Formula	Symmetry	Theory	Result
monoclinic Sc6Ge2AsTe3	C2/m	r²SCAN	stiffness matrix element C44 67.9 GPa; stiffness matrix element C55 45.1 GPa; stiffness matrix element C66 40.2 GPa; stiffness matrix element C15 12.5 GPa; stiffness matrix element C25 -6.3 GPa; stiffness matrix element C35 -4.7 GPa
rhombohedral Co2Ti3W(PO4)6	R3	r2SCAN+U	stiffness matrix element C15 3.8 GPa
tetragonal NaGaTe2	I4/mcm	r2SCAN+rVV10	stiffness matrix element C11 32.5 GPa; stiffness matrix element C12 29.2 GPa; stiffness matrix element C13 10.3 GPa; stiffness matrix element C33 80.8 GPa; stiffness matrix element C44 12.9 GPa; stiffness matrix element C66 17.0 GPa
MgNiPtO4	Imma	r2SCAN+U	stiffness matrix element C11 232 GPa; stiffness matrix element C12 105 GPa; stiffness matrix element C13 135 GPa; stiffness matrix element C22 319 GPa; stiffness matrix element C23 142 GPa; stiffness matrix element C33 212 GPa